Calculated properties

Ta2TiSi2C5 (space group P3m1), -4.5% biaxial strain in (11-20), no Poisson relaxation; DFT-r2SCAN (remark: without LO-TO splitting); maximum zone-center phonon frequency (no LO-TO splitting): 887 1/cm
CdLa2SiO6 (space group R-3); DFT-r2SCAN; frequency of the lowest Γ-point optical mode (negative values denote imaginary frequencies): 89.13 1/cm; relative permittivity εr (electronic contribution, averaged over directions): 4.495; directionally averaged long-wavelength refractive index: 2.120; birefringence n∥ − n⊥ relative to the optic axis: -0.072
I8BrCl3 (space group P1); PET-OMAD-S+D3(BJ) (machine-learned potential); average volume per atom: 35 Å3/atom
cubic perovskite strontium ferrate(IV) (space group Pm-3m); BEEF-vdW; average volume per atom: 12 Å3/atom
ZrTiS4 (space group P2/m); rVV10; mass density: 3.470 g/cm^3; average nearest-neighbor distance ⟨dNN⟩: 2.485 Å; cell length a: 5.767 Å; cell length b: 3.579 Å; lattice parameter c: 6.200 Å; cell angle beta (conventional cell): 90.12 degrees
Ti4MoIr3 (space group P4/mmm); DFT-PBEsol; DOS within ~0.2 eV of EF: 0.866 states/eV per atom
Ba3Ca3Bi2SbH3 (space group R32); DFT-HSE06; average volume per atom: 29 Å3/atom
Ag5Al (space group P-62m); DFT-PBEsol; basal-plane ρe-ph at room temperature: 5.731 uOhm cm; phonon-limited electrical resistivity ρc at room temperature: 3.804 uOhm cm; electron-phonon coupling constant λ: 0.235; electron mean free path at room temperature: 22.23 nm